Task: estimate the Eliashberg theory (on r²SCAN's linear response, with PBEsol's spin-orbit correction) result for CaSnAs (space group P4/nmm, #129).
Answer: λ⟨ω²⟩ (r2SCAN, with any SOC correction) 74 meV² and logarithmic moment ω_log of the Eliashberg spectral function at the r2SCAN level, after any spin-orbit correction 10.0 meV

Q: What does HSE06 give for kesterite Ag2ZnSiS4?
A: The min[E_CB2(k) − E_CB1(k)] for k near the CBM (HSE06, up to 5 eV) is 0.79 eV.

Q: What does r²SCAN+U give for ZrWO4 (space group P2/c, #13) (temperature: 300)?
A: The four-phonon scattering fraction for heat-carrying modes at 300 K from the Boltzmann transport equation with r2SCAN+U is 3.0 %, the phonon mean free path at 50% cumulative lattice thermal conductivity at 300 K (BTE, r2SCAN+U) is 48.0 nm and the enhancement of lattice thermal conductivity by isotopic purification at 300 K (r2SCAN+U) is 0.8 %.

Q: What does r²SCAN+rVV10 give for La2UTc2 (space group C2/c, #15)?
A: The bulk modulus B0 is 67 GPa.